DFT results

Calculations on Ge [Fd-3m] (pure shear stress on the (110) plane in the [001] direction) with r²SCAN yield an interatomic distance of the Ge-Ge neighbours stretched most by the load at 17.5% strain in shear of 2.596 angstrom, an interatomic distance of the Ge-Ge neighbours stretched most by the load at 21% strain in shear of 2.634 angstrom, an interatomic distance of the Ge-Ge neighbours stretched most by the load at 24.5% strain in shear of 2.667 angstrom, an interatomic distance of the Ge-Ge neighbours stretched most by the load at 28% strain in shear of 2.717 angstrom and an interatomic distance of the Ge-Ge neighbours stretched most by the load at 31.5% strain in shear of 2.768 angstrom.